A Ga atom (in C2H6Ga; bonded to 2 C, and to As of the surface) of reacted GaMe3 (split into C2H6Ga (on As) and CH3 (on Ga)) on bare GaAs (110) substrate (coverage 0.74 per nm²) was studied in HSE06 ΔSCF on r2SCAN+rVV10 geometries (remark: its lab check passed, but had no case like this; its calibration, in a metal, may not carry over; other products may be lower), where its core-level Ga 2p3/2 binding energy (from the vacuum level of the adsorbate-free surface, calibrated to one measured line) equals 1122.42 eV.
Within r2SCAN+rVV10, a free-standing (101) film of 8 cation layers cut from polar orthorhombic (Pca21) ZrO2 (polar axis c, with 3 × (O replaced by NH) on each face per 37 Å² cell, faces named by its polarization as cut) (remark: not checked against measurements; the film left that phase as it relaxed, and what it became depends on the search; sensitive to the arrangement of H; the k-mesh can miss a band edge) is found to have an ionisation energy (polarization's positive face) of 4.65 eV, an ionisation energy (polarization's negative face) of 4.65 eV, an electron affinity (polarization's positive face) of 1.08 eV, an electron affinity (polarization's negative face) of 1.08 eV and a calculated band gap (counting any surface states) of 3.6 eV.
gaseous SnH2(OMe)2 (name: dihydridodimethoxotin) was studied in r2SCAN-D4//ωB97X-D3(BJ) (remark: not checked against measurements), where its vertical ionization energy equals 9.27 eV, its adiabatic ionization energy equals 8.93 eV, its adiabatic electron affinity equals 0.59 eV and its anion vertical detachment energy equals 2.09 eV.
anti-CdI2-type dititanium oxide was studied in RPBE + Boltzmann transport with electron-phonon scattering (remark: the same calculation in r2SCAN missed its lab check), where its phonon-limited resistivity at 295 K (along a) equals 33.1 μΩ cm, its phonon-limited resistivity at 295 K (along c) equals 14.1 μΩ cm, its phonon-limited resistivity at 295 K (from the conductivity's mean over directions) equals 22.8 μΩ cm and its electron mean free path at 295 K, as ρλ over the phonon-limited resistivity equals 7.07 nm.
Within r2SCAN-D4//ωB97X-D3(BJ), the electron-induced dipolar dissociation of gaseous PFCl into F⁻ and PCl⁺ (remark: not checked against measurements) is found to have a thermochemical threshold energy at 0 K of 10.86 eV.
Within HSE06 on r2SCAN geometries, a Zn atom (bonded to 4 O; 3.70 Å from the defect) at an O vacancy (charge +2; the missing O was bonded to 4 In; nearest metals In at 2.1 Å, In at 2.4 Å, In at 2.5 Å, In at 2.6 Å and Zn at 3.7 Å) in amorphous InGaZnO_x (In/Ga/Zn molar ratio 5/1/3) (remark: such values missed their lab check; a learned potential made the glass) is found to have a quadrupole coupling C_Q of ⁶⁷Zn of 20.7 MHz.
A C atom (in C8H11O2Si; bonded to 3 H and O; one of 2 alike) of the adsorbed product of the step Si-H* + SiPh(OMe)3 → Si-SiPh(OMe)2* + MeOH on (2×1)-reconstructed Si(100) surface with each dimer atom capped by one H (coverage 0.85 per nm²) was studied in r2SCAN ΔSCF on r2SCAN+rVV10 geometries (remark: its lab check passed, but had no case like this; the product may have lower forms), where its core-level C 1s binding energy (from the vacuum level of the adsorbate-free surface, calibrated to one measured line) equals 291.19 eV.
the gas-phase reaction La(NEt2)3 + NH3 → La(NH2)(NEt2)2 + HNEt2 was studied in transition-state theory on PBE0-D3(BJ) (remark: not checked against measurements; the saddle lies below the separated products; the reactants first form a complex; the barrier from the reactants' complex may be much higher; at the collision or kT/h limit), where its log10 of the rate per molecule in s⁻¹ under 100 Pa of the co-reactant (200 °C) equals 7.0.
Within ωB97M-V//ωB97X-D3(BJ), the gas-phase dissociative ionization e⁻ + Ti(NH2)3(NMe2) → Ti(NH2)3 + NMe2⁺ + 2 e⁻ (remark: not checked against measurements; a ground state's spin is unsure; the ion is taken intact, though it has a lower isomer) is found to have a thermochemical threshold energy at 0 K of 11.86 eV.
Within PBE0-D3(BJ)//ωB97X-D3(BJ), the gas-phase dissociative ionization e⁻ + AlH(iPr) → Al(iPr)⁺ + H + 2 e⁻ (remark: not checked against measurements) is found to have a thermochemical threshold energy at 0 K of 9.10 eV.
Within HSE06, regular zinc-oxygen bond near the interface of amorphous HfO2 on amorphous InGaZn4O7 (0.2 Å into the amorphous HfO2 from interface 1, total charge 0, reaction: among the atoms of Zn-O + H2O, a step that breaks O-Hf and O-H and forms Ga-O, Zn-O, Zn-O, O-Hf and O-H) (remark: one path at one site in one model; an end point may not be fully relaxed; the products have a lower arrangement; not checked against measurements) is found to have an energy of the final state relative to the neutral site alone and H2O in the gas of 0.55 eV.
the reaction HfF4(g) + Si2H6(g) → Hf(SiH3)F3(g) + SiH3F(g) was studied in ωB97M-V//ωB97X-D3(BJ) (remark: not checked against measurements), where its reaction enthalpy at 298 K equals 91.0 kJ/mol, its Gibbs energy of reaction at 100 °C and 1 bar equals 84.5 kJ/mol, its Gibbs energy of reaction at 200 °C and 1 bar equals 83.4 kJ/mol, its Gibbs energy of reaction at 300 °C and 1 bar equals 82.5 kJ/mol and its Gibbs energy of reaction at 400 °C and 1 bar equals 81.7 kJ/mol.
Within HSE06, a Ga vacancy with added H near the interface of amorphous SiO2 on amorphous InGaZnO4 (2.6 Å into the amorphous InGaZnO4 from interface 1) (remark: one site in one model) is found to have a net spin moment (charge state 0) of 0.00 μB, a length of the H atom's shortest bond, to O (charge state 0) of 0.972 Å and an intrinsic atomic orbital (IAO) charge of the H atom (charge state 0) of 0.40 e.
the gas-phase dissociative ionization e⁻ + Sn(allyl)Cl3 → Sn(allyl)Cl2⁺ (rearranged) + Cl + 2 e⁻ was studied in B2GP-PLYP-D3(BJ)//ωB97X-D3(BJ) (remark: not checked against measurements), where its thermochemical threshold energy at 0 K equals 10.66 eV.
An O vacancy defect neighboring an interstitial H atom in ordered Hf0.5Zr0.5O2 in #7 (polar orthorhombic phase, Hf and Zr in alternate (001) planes, charge -2, spin 1/2, on the O site with 1 Hf and 2 Zr at a mean 2.11 Å, about C1 symmetry, nucleus: Hf with 7 O at 2.02 to 2.28 Å, 3.39 Å from the atom with the most spin) was studied in HSE06 (remark: hardly checked against measurements for such a metal; the isotropic part lacks core polarization), where its isotropic ¹⁷⁷Hf hyperfine coupling a equals -5.98 MHz and its axial ¹⁷⁷Hf hyperfine coupling b (A∥ = a + 2b) equals -0.55 MHz.
F replacing O neighboring Na replacing Mg in rock-salt magnesium oxide (in its lowest form at each charge) was studied in HSE06 (remark: not checked against measurements), where its relaxation volume (charge 0) equals 5.6 Å³, its slope of the formation energy with tensile biaxial strain in the (001) plane (charge 0, minimum over orientations) equals -106 meV/%, its slope of the formation energy with tensile biaxial strain in the (001) plane (charge 0, maximum over orientations) equals -67 meV/%, its slope of the formation energy with tensile strain under uniaxial stress along [110] (charge 0, minimum over orientations) equals -51 meV/% and its slope of the formation energy with tensile strain under uniaxial stress along [110] (charge 0, maximum over orientations) equals -32 meV/%.
Within scalar-relativistic CCSD(T), an isolated pair of neutral C and Cd atoms (lowest electronic state found, relative to the separate atoms) (remark: not checked against measurements) is found to have an interaction energy (1 Å apart) of 45.42 eV, an interaction energy (1.1 Å apart) of 29.25 eV, an interaction energy (1.2 Å apart) of 18.86 eV, an interaction energy (1.3 Å apart) of 11.96 eV, an interaction energy (1.4 Å apart) of 7.383 eV and an interaction energy (1.5 Å apart) of 4.300 eV.
Y replacing Al neighboring an Al vacancy defect in wurtzite aluminum nitride in #186 (net spin 3 μB at charge 0 and 2 μB at charge -1) was studied in DD-r2SCAN (remark: the spin is unsure), where its transition level above valence band (0/-1) equals 2.26 eV and its transition level below conduction band (0/-1) equals 4.39 eV.
interstitial H near the interface of pseudomorphic Si0.5Ge0.5 on Si(001) (4.1 Å into the Si from interface 1, bonded to 2 Si at charge +1, bonded to 1 Si at charge -1) was studied in TASK (remark: one site in one model; the same calculation in HSE06 missed its lab check), where its effective correlation energy U (charge 0) equals -0.15 eV.
one Sr atom on free-standing graphene with a divacancy rebuilt as three pentagons and three heptagons was studied in HSE06+rVV10 on r2SCAN+rVV10 geometries (remark: not checked against measurements), where its barrier to pass through the sheet from where it lands equals 10.19 eV.
Within LAK ΔSCF on r2SCAN geometries, a Ga atom (neighbours O at 1.81, 1.85, 1.86 and 1.86 Å; nearest metal Ga at 3.15 Å; 3.82 Å from the defect) at an O vacancy (charge +2; the missing O was bonded to 3 In and 1 Ga; nearest metals In at 2.4 Å, In at 2.4 Å, In at 2.7 Å, Ga at 3.0 Å and Ga at 3.5 Å) in non-crystalline In-Ga oxide of metal composition In:Ga = 3:1 (remark: not checked against measurements; a learned potential made the glass; includes a lasting rearrangement of the glass; without the cell's charged background, about 0.2 eV higher per unit of positive charge) is found to have a core-level Ga 2p binding-energy shift (relative to its element's mean in the defect-free film) of -0.64 eV.
the N + Tc system (two neutral atoms in free space) (lowest electronic state found, classical scattering by the repulsive part of the potential, by centre-of-mass energy) was studied in scalar-relativistic MP2 (remark: not checked against measurements), where its momentum-transfer cross section (at 100 eV) equals 2.38 Å², its momentum-transfer cross section (at 300 eV) equals 1.50 Å² and its momentum-transfer cross section (at 1000 eV) equals 0.745 Å².
Within HSE06 ΔSCF on r2SCAN+rVV10 geometries, an O atom (in a molecule with no bond to the surface; bonded to C; accepting an H bond from O) of intact adsorbed EtCOOH on a-SiO2 (4.1 OH/nm²) (coverage 0.69 per nm²) (remark: not checked against measurements; one small patch, and a learned potential made the glass; the surface is metastable, as it has a lower form) is found to have a core-level O 1s binding-energy shift (relative to O bonded to C in gaseous EtCOOH) of -0.38 eV.
Cu replacing W in 2H-tungsten diselenide was studied in G0W0 from r2SCAN + r2SCAN+rVV10 relaxation energies (remark: less sure for a partly filled d or f shell; a charge may not be stable; not converged with the cell's size; not checked against measurements), where its transition level above valence band (+1/0) equals -0.03 eV.